First-principles data

Formula, Theory, Remark, Rate constant kex(25 °C) per path for exchange with a surface atom [s⁻¹], Rate constant kex(100 °C) per path for exchange with a surface atom [s⁻¹]
individual iridium atom adsorbed on the (110) surface of copper under an equibiaxial compressive strain of 3%, transition-state theory on r²SCAN+rVV10, "not checked against measurements; the adatom is metastable, as it's lower once it enters or rearranges the surface; the adatom is partly embedded, or the surface buckles under it; the prefactor is assumed, and may be tenfold off", 5e+10, 1.2e+11